formula, space group, case, functional, result
Al8MoTi3, "Amm2, orthorhombic", -, r2SCAN meta-GGA, longest Ti–neighbour distance in the first coordination sphere 3.067 Å
VTi3O8, "Cmmm, orthorhombic", "(100) biaxial strain, ε = +1.2%", DFT (PBEsol), longest Ti–neighbour distance in the first coordination sphere 2.012 Å; out-of-plane strain ε_⊥ for the (100) orientation -0.435 %
Cr2Ti3N5, "C2/m, monoclinic", "(010) biaxial strain, ε = -0.8%", DFT (PBEsol), longest Ti–neighbour distance in the first coordination sphere 2.112 Å; out-of-plane strain ε_⊥ for the (010) orientation 0.340 %
NbTiZrN3, "Imm2, orthorhombic", "(001) biaxial strain, ε = -2.4%", DFT (PBEsol), longest Ti–neighbour distance in the first coordination sphere 2.171 Å; out-of-plane strain ε_⊥ for the (001) orientation 1.946 %
TiTaWN3, Pm, at 3 GPa, r2SCAN meta-GGA, longest Ti–neighbour distance in the first coordination sphere 2.204 Å; ΔV/V -0.847 %
C54 TiSi2, -, "(010) biaxial strain, ε = -2.4%", DFT (PBE), longest Ti–neighbour distance in the first coordination sphere 2.793 Å; out-of-plane strain ε_⊥ for the (010) orientation 0.414 %
Ti2SiGe, "Pmmm, orthorhombic", uniaxially strained by +0.8% along [100], DFT (PBEsol), longest Ti–neighbour distance in the first coordination sphere 2.866 Å; mean ε_trans -0.371 %
TiCrCN, "Cm, monoclinic", "(001) biaxial strain, ε = +1.2%", DFT (PBEsol), longest Ti–neighbour distance in the first coordination sphere 2.123 Å; out-of-plane strain ε_⊥ for the (001) orientation -0.690 %
Ti2TaBa3O9, "Cmmm, orthorhombic", uniaxially strained by -1% along [001], DFT (PBEsol), longest Ti–neighbour distance in the first coordination sphere 2.051 Å; mean ε_trans 0.259 %
NiTi7Si8, "Pm, monoclinic", "(001) biaxial strain, ε = -1.2%", r2SCAN meta-GGA, longest Ti–neighbour distance in the first coordination sphere 2.894 Å; out-of-plane strain ε_⊥ for the (001) orientation 1.026 %
TiZr2N3, "P21/m, monoclinic", "(010) biaxial strain, ε = -2%", DFT (PBEsol), longest Ti–neighbour distance in the first coordination sphere 2.179 Å; out-of-plane strain ε_⊥ for the (010) orientation 1.410 %
TiO2, "Pnma, orthorhombic", "(001) biaxial strain, ε = -4.5%", DFT (PBEsol), longest Ti–neighbour distance in the first coordination sphere 2.031 Å
Ti2PbBaO6, "Pmm2, orthorhombic", "(100) biaxial strain, ε = +1.5%", DFT (PBE), longest Ti–neighbour distance in the first coordination sphere 2.042 Å; out-of-plane strain ε_⊥ for the (100) orientation -1.060 %
Ti2HfSiO8, "Pmmm, orthorhombic", under 7.5 GPa pressure, r2SCAN meta-GGA, longest Ti–neighbour distance in the first coordination sphere 2.048 Å; ΔV/V -2.859 %
orthorhombic TiCaO3, -, "(001) biaxial strain, ε = +2%", r2SCAN meta-GGA, longest Ti–neighbour distance in the first coordination sphere 1.988 Å; out-of-plane strain ε_⊥ for the (001) orientation -1.534 %
Mo2NbTi, "Imm2, orthorhombic", "(001) biaxial strain, ε = -1.5%", DFT (PBE), longest Ti–neighbour distance in the first coordination sphere 3.191 Å; out-of-plane strain ε_⊥ for the (001) orientation 1.515 %
TiZr2HfO8, "Pm, monoclinic", "(100) biaxial strain, ε = -1.5%", DFT (PBEsol), longest Ti–neighbour distance in the first coordination sphere 2.283 Å; out-of-plane strain ε_⊥ for the (100) orientation 0.904 %
HfZr2TiN4, Imm2, +1.5% biaxial strain in the (001) plane, DFT (PBE), longest Ti–neighbour distance in the first coordination sphere 2.249 Å; out-of-plane strain ε_⊥ for the (001) orientation -0.789 %
TiSi, Cmmm, +3% biaxial strain in the (001) plane, DFT (PBE), longest Ti–neighbour distance in the first coordination sphere 2.874 Å; out-of-plane strain ε_⊥ for the (001) orientation -2.397 %
TiNbN2, P2/m, +1.6% biaxial strain in the (001) plane, DFT-LDA, longest Ti–neighbour distance in the first coordination sphere 2.159 Å; out-of-plane strain ε_⊥ for the (001) orientation -1.492 %
NbTiO4, "Cmmm, orthorhombic", "(100) biaxial strain, ε = -2%", DFT (PBEsol), longest Ti–neighbour distance in the first coordination sphere 1.964 Å; out-of-plane strain ε_⊥ for the (100) orientation 0.732 %
NiTiZr2Si4, "Pm, monoclinic", "(010) biaxial strain, ε = -2%", DFT (PBEsol), longest Ti–neighbour distance in the first coordination sphere 2.752 Å; out-of-plane strain ε_⊥ for the (010) orientation 1.800 %
HfTaTi2O8, Pmmm, +0.5% biaxial strain in the (001) plane, r2SCAN meta-GGA, longest Ti–neighbour distance in the first coordination sphere 2.055 Å; out-of-plane strain ε_⊥ for the (001) orientation -0.205 %
TiLa2O5, "Pnma, orthorhombic", uniaxially strained by +1.6% along [100], r2SCAN meta-GGA, longest Ti–neighbour distance in the first coordination sphere 2.023 Å; mean ε_trans -0.534 %